DFT results

When C on Al's site next to a vacancy of Al in alpha-Al2O3 in R-3c (charge -3, C3 symmetry, local vibrational mode: the 2nd highest of 2) is calculated with r²SCAN (remark: its lab check passed, but had no case like this), the isotope shift of the harmonic wavenumber (¹³C in place of ¹²C at the defect's C) is -5.9 cm-1. When the process CrOF(g) + e⁻ → CrF(g) + O⁺(g) + 2e⁻ is calculated with PBE0-D3(BJ)//ωB97X-D3(BJ) (remark: not checked against measurements), the thermochemical threshold energy at 0 K is 18.63 eV. We ran HSE06 ΔSCF on r²SCAN geometries on a Ga atom (neighbours O at 1.83, 1.86 and 1.89 Å; H at 1.61 Å; nearest metal In at 3.02 Å; 1.61 Å from the defect) at an O vacancy holding two H (charge 0; as two H on metals; the missing O was bonded to 1 In, 1 Ga and 1 Zn; nearest metals Zn at 1.9 Å, Ga at 1.9 Å, In at 2.3 Å, Zn at 3.4 Å and Zn at 3.5 Å) in non-crystalline In–Ga–Zn oxide with [In]:[Ga]:[Zn] = 5:1:6 (remark: not checked against measurements; a learned potential made the glass) and found that its core-level Ga 2p binding-energy shift (relative to its element's mean in the defect-free film) is 0.08 eV. When an isolated pair of neutral Ru and Au atoms (lowest electronic state found, head-on collision, by centre-of-mass energy) is calculated with scalar-relativistic CCSD(T) (remark: not checked against measurements), the distance of closest approach (at 1 eV) is 1.992 Å, the distance of closest approach (at 3 eV) is 1.897 Å, the distance of closest approach (at 10 eV) is 1.709 Å, the distance of closest approach (at 30 eV) is 1.478 Å and the distance of closest approach (at 100 eV) is 1.209 Å. We ran GGA-PBEsol on the 180° domain wall on (010) in polar orthorhombic (Pca21) Zr0.75Hf0.25O2 (with the tetragonal pattern kept and the polar layers shifted by half a cell, cations ordered with one Hf in each 12-atom cell) (remark: not checked against measurements) and found that its wall energy is 292.6 mJ/m², its barrier for the whole wall to move one step (with oxygen staying in its cation tetrahedron) is 70.1 mJ/m² and its change in polarization across the wall (with oxygen staying in its cation tetrahedron) is 108.9 μC/cm². We ran ωB97X-D3(BJ) on the gas-phase abstraction Nb(CH3)3Cl2 + H → Nb(CH3)3Cl + HCl and found that its Nb-Cl distance (reacting bond in the first reactant) is 2.32 Å, its Nb-Cl Mayer bond order (reacting bond in the first reactant) is 1.15 and its Hirshfeld charge on the Nb in the first reactant is 0.79 e. When 1-hexene adsorbed on amorphous SiO2 with a methylated surface, used as a model of SiOCH, having 2.8 Si-CH3 and 1.4 OH per square nanometer (in-plane cell area 1.45 nm², pressure of the gas 10 Pa) is calculated with transition-state theory on rev-vdW-DF2//r²SCAN+rVV10 (remark: not checked against measurements; one patch of a glass that a learned potential made; the slab may have a lower form), the log10 of the equilibrium fractional coverage by the intact molecule, ignoring reactions (250 °C) is -7.6. We ran r²SCAN on Co on Si's site in Si2ON2 in Cmc21 and found that its distance from the Co atom to its nearest neighbour, O (charge +1) is 1.69 Å, its displacement of the Co atom from the lattice site (charge +1) is 0.07 Å, its distance from the Co atom to its nearest neighbour, O (charge 0) is 1.79 Å, its displacement of the Co atom from the lattice site (charge 0) is 0.04 Å, its distance from the Co atom to its nearest neighbour, O (charge -1) is 1.80 Å and its displacement of the Co atom from the lattice site (charge -1) is 0.09 Å.